Simulation summary

According to GGA-PBEsol, BaCo2F6 in No. 162 has a lowest optical phonon at the zone centre (negative if imaginary) of 74.45 cm⁻¹.
At the GGA-PBEsol level, a (110) film of TiTaMnIr (about 9 Å thick, with Co for the outermost Ir) shows a net magnetic moment of 0.05 μB/atom.
According to GGA-PBEsol, BGaIn2NP3 in No. 1 has a volume of 17.3 Å³/atom.
At the rVV10 level, a sheet of PtSSe in P-3m1 (4 layers) shows an ionization energy of 4.64 eV.
At the GGA-PBEsol level, Ca3Zn (100) in No. 62 (7.9-Å-thick slab) shows a surface energy of 0.55 J/m2.
At the HSEsol level, a neutral Te vacancy (next to 3 In and 3 Y) in In3Te4Y in No. 166 (calculated in a cell of 32 atoms) shows a density of states within about 0.4 eV of the Fermi level of 0.249 states/eV per atom.
At the vdW-DF2 level, Ge substituting for P (site 3 of 3) in In4P2AsSb in Pmm2 (1 in 8) (remark: doubtful: it includes the strain energy of another functional's geometry) shows a substitution energy of 0.86 eV.
At the GGA-PBEsol level, Sb substituting for P (site 1 of 7) in Ga7AlP7As in Cm (1 in 14) shows a theoretical widest gap near the Fermi level of 0.932 eV and a theoretical gap between filled and empty levels of 0.932 eV.
At the GGA-PBEsol level, a neutral O vacancy in OY4 in No. 221 (calculated in a cell of 35 atoms) shows a density of states within about 0.4 eV of the Fermi level of 1.109 states/eV per atom.
At the r²SCAN level, Al3Y3Zn2 in No. 63 shows a lattice constant a of 4.423 Å, a lattice constant b of 10.59 Å, a lattice constant c of 14.72 Å, a density of 4.611 g/cm³, a mean distance to the nearest neighbour of 2.776 Å and a shortest distance between two atoms of 2.574 Å.
According to PET-OMat-S (machine-learned potential), a neutral B vacancy (site 2 of 6) in B20Na3 in No. 65 (in the boron-rich limit, using a cell of 46 atoms) has a formation energy of 3.69 eV.
According to HSE06, Cd3S2Se3Zn2 (11-20) in No. 160 (4.1-Å-thick slab) has an electron affinity of 3.38 eV.
According to r²SCAN, Bi3S3Se (010) in No. 11 (3.8-Å-thick slab) has a work function of 4.53 eV.
According to HSE12s, Pb substituting for Ga in BaZn3Ga4 in P4/mmm (1 in 16) has a density of states within about 0.4 eV of the Fermi level of 0.311 states/eV per atom.
According to optB88-vdW, a neutral Sn vacancy (next to 6 Te) in AsSn2Te in No. 164 (supercell size: 36 atoms, reference: pure elements) (remark: doubtful: it includes the strain energy of another functional's geometry) has a formation energy of 0.43 eV.
At the r²SCAN+SOC level, Au on the Ta site in AlB2-type tantalum diboride in No. 191 (1 in every 24 substituted) shows a density of states within about 0.4 eV of the Fermi level of 0.292 states/eV per atom.
According to HISS, IrNi2Sb6 (10-11) in No. 162 (11.3-Å-thick slab) has a theoretical band gap of 0.00 eV.
According to HSE06, Sn on the Bi site in BiInNi2O6 in No. 146 (1 in every 4 substituted) has a density of states within about 0.4 eV of the Fermi level of 0.088 states/eV per atom, a spin polarisation near the Fermi level of 99.86 %, a net spin moment of the cell of 15 μB and a largest spin moment on one atom of 1.743 μB.
In the lab, ZnTa2O6 (Pbcn) shows a band gap of 4.36 eV. According to GLLB-SC, trirutile zinc tantalate has a theoretical smallest direct gap of 5.365 eV.
According to HSE06, BaSiTe3 (100) in No. 2 (11.3-Å-thick slab) has a theoretical smallest direct gap of 1.908 eV.
According to N12, the (110) surface of MnRh2Ga in Fm-3m (10.6 Å film) has a net magnetic moment of 1.05 μB/atom.
According to r²SCAN, Mo substituting for Nb in Hf2Nb2VC5 in R-3m (1 in 8) (remark: doubtful: the cells may differ in a second way, such as a distortion that only some of them made, so their differences needn't come from the stated change) has a density of states within about 0.4 eV of the Fermi level of 0.296 states/eV per atom.
According to LDA, the (100) surface of MoPt4 in I4/m (15.5 Å film) has a density of states within about 0.2 eV of the Fermi level of 0.818 states/eV per atom.
At the r²SCAN level, CrNi5 in No. 189 (remark: doubtful) shows a formation energy of 0.06 eV/atom.